N6Sc5Y (P-3m1, #164); WC; density of electronic states g(E) within roughly 0.4 eV on either side of the Fermi level: 0.040 states/eV per atom
Co11Ru (Pmm2, #25), ε_biax = -1% in the (001) plane; GGA-PBE; density of electronic states g(E) within roughly 0.4 eV on either side of the Fermi level: 1.090 states/eV per atom; spin polarisation near the Fermi level: -34.14 %; maximum local spin moment: 1.708 μB; E_strain: 2.704 meV atom⁻¹; mean in-plane stress σ∥ (positive = tensile): -3.944 GPa
O8Ru3W (Pmmm, #47), ε_biax = +1% in the (001) plane; GGA-PBEsol; density of electronic states g(E) within roughly 0.4 eV on either side of the Fermi level: 0.749 states/eV per atom; E_strain: 3.825 meV atom⁻¹; mean in-plane stress σ∥ (positive = tensile): 6.185 GPa
B4Ga2N3P3 (Cm, #8); r²SCAN; density of electronic states g(E) within roughly 0.4 eV on either side of the Fermi level: 0.071 states/eV per atom
Mo3S4Se4Ta (P3m1, #156), ε_biax = +2% in the (0001) plane; GFN1-xTB (tight binding) (remark: doubtful: it relaxed to a cell whose proportions differ from the given one's by over 8%); density of electronic states g(E) within roughly 0.4 eV on either side of the Fermi level: 0.282 states/eV per atom; E_strain: 8.042 meV atom⁻¹; mean in-plane stress σ∥ (positive = tensile): 3.278 GPa
Bi7Pt4Sb (R3, #146), ε_biax = -1.6% in the (0001) plane; GGA-PBEsol; density of electronic states g(E) within roughly 0.4 eV on either side of the Fermi level: 0.338 states/eV per atom; E_strain: 4.842 meV atom⁻¹; mean in-plane stress σ∥ (positive = tensile): -2.149 GPa
FNaNb4O5 (P4/mmm, #123), ε_biax = +1% in the (001) plane; optB88-vdW; density of electronic states g(E) within roughly 0.4 eV on either side of the Fermi level: 0.242 states/eV per atom; E_strain: 3.785 meV atom⁻¹; mean in-plane stress σ∥ (positive = tensile): 4.623 GPa
C2Os (Pmmn, #59), in the unit cell of OsB2; SCAN; density of electronic states g(E) within roughly 0.4 eV on either side of the Fermi level: 0.236 states/eV per atom
In8SSe6W (P3m1, #156), at 0.5 GPa; r2SCAN+rVV10; density of electronic states g(E) within roughly 0.4 eV on either side of the Fermi level: 0.233 states/eV per atom
NiO3Tl (R3c, #161); LDA; density of electronic states g(E) within roughly 0.4 eV on either side of the Fermi level: 0.446 states/eV per atom; maximum local spin moment: 0.000 μB
Fe3GeZr2 (P63/mmc, #194); AM05; density of electronic states g(E) within roughly 0.4 eV on either side of the Fermi level: 0.681 states/eV per atom; spin polarisation near the Fermi level: -8.20 %; maximum local spin moment: 1.650 μB
Ag9CuIn2Sn4 (Cm); GGA-PBEsol; density of electronic states g(E) within roughly 0.4 eV on either side of the Fermi level: 0.293 states/eV per atom
TaNbC2 (P-6), at 10 GPa; AM05; density of electronic states g(E) within roughly 0.4 eV on either side of the Fermi level: 0.525 states/eV per atom
RuNb3O8 (Immm); r²SCAN; density of electronic states g(E) within roughly 0.4 eV on either side of the Fermi level: 0.239 states/eV per atom
Cr2O6V (P-421m, #113); r²SCAN; density of electronic states g(E) within roughly 0.4 eV on either side of the Fermi level: 0.241 states/eV per atom; spin polarisation near the Fermi level: 96.25 %; maximum local spin moment: 2.462 μB
O13V6 (C2/m, #12), ε_biax = -1.5% in the (001) plane; r2SCAN+rVV10; density of electronic states g(E) within roughly 0.4 eV on either side of the Fermi level: 0.220 states/eV per atom; spin polarisation near the Fermi level: 96.19 %; maximum local spin moment: 0.770 μB
MoNbS5Te3W2 (Pm, #6), ε_biax = -3% in the (001) plane; r²SCAN; density of electronic states g(E) within roughly 0.4 eV on either side of the Fermi level: 0.349 states/eV per atom
N3Sc2Y (P-3m1, #164), (0001) in-plane biaxial strain of +1%, no out-of-plane cell relaxation; GGA-PBEsol; density of electronic states g(E) within roughly 0.4 eV on either side of the Fermi level: 0.041 states/eV per atom; E_strain: 3.423 meV atom⁻¹; mean in-plane stress σ∥ (positive = tensile): 4.644 GPa
Hf2S2SeTe (Pm, #6), uniaxial strain ε = -0.5% along [010]; PBE+D3(BJ) (remark: doubtful: the average over energy may be far from the value at the Fermi level itself, and can even change the other way); density of electronic states g(E) within roughly 0.4 eV on either side of the Fermi level: 0.328 states/eV per atom
CoNi2Pt3 (P2/m, #10); GGA-PBE; density of electronic states g(E) within roughly 0.4 eV on either side of the Fermi level: 1.278 states/eV per atom; spin polarisation near the Fermi level: -44.62 %; maximum local spin moment: 1.922 μB
C6Si5V (P-4m2, #115), +2.25% [001] uniaxial strain, lateral dimensions fixed; GGA-PBEsol; density of electronic states g(E) within roughly 0.4 eV on either side of the Fermi level: 0.218 states/eV per atom; uniaxial stress (tension positive): 7.913 GPa
Ni5Te8 (P-3m1, #164), in the unit cell of Cr5Te8; GGA-PBEsol; density of electronic states g(E) within roughly 0.4 eV on either side of the Fermi level: 0.660 states/eV per atom
NbW2RuO8 (Cmmm); LDA (remark: doubtful); density of electronic states g(E) within roughly 0.4 eV on either side of the Fermi level: 0.328 states/eV per atom
C3Ge3Si4Sn2 (Cm, #8), ε_biax = +1.2% in the (010) plane; GGA-PBEsol (remark: doubtful); density of electronic states g(E) within roughly 0.4 eV on either side of the Fermi level: 0.194 states/eV per atom
GePt4Si3 (Cmc21, #36), ε_biax = +0.5% in the (001) plane; GGA-PBEsol; density of electronic states g(E) within roughly 0.4 eV on either side of the Fermi level: 0.259 states/eV per atom; E_strain: 0.598 meV atom⁻¹; mean in-plane stress σ∥ (positive = tensile): 1.389 GPa
N6Nb3TaV2 (P3m1, #156); LDA; density of electronic states g(E) within roughly 0.4 eV on either side of the Fermi level: 0.183 states/eV per atom
HfN6Nb2Zr3 (P3m1, #156); PW91; density of electronic states g(E) within roughly 0.4 eV on either side of the Fermi level: 0.376 states/eV per atom
HNiO2 (C2/m); r2SCAN+rVV10; density of electronic states g(E) within roughly 0.4 eV on either side of the Fermi level: 0.222 states/eV per atom; maximum local spin moment: 0.763 μB
NbO4V (I41md, #109), uniaxial strain ε = -3% along [001]; GGA-PBE; density of electronic states g(E) within roughly 0.4 eV on either side of the Fermi level: 0.381 states/eV per atom; spin polarisation near the Fermi level: 64.40 %; maximum local spin moment: 1.564 μB
Al3Nb2Ti3 (P63/mcm, #193), ε_biax = -1.5% in the (10-10) plane; vdW-DF-C09; density of electronic states g(E) within roughly 0.4 eV on either side of the Fermi level: 0.860 states/eV per atom
Bi2ClP (P3m1, #156); rev-vdW-DF2; density of electronic states g(E) within roughly 0.4 eV on either side of the Fermi level: 0.391 states/eV per atom
Nb3MoRu5Co3 (Pmm2), +2% uniaxial strain along [001], other dimensions held; GGA-PBE; density of electronic states g(E) within roughly 0.4 eV on either side of the Fermi level: 1.102 states/eV per atom; E_strain: 5.078 meV atom⁻¹; uniaxial stress (tension positive): 6.424 GPa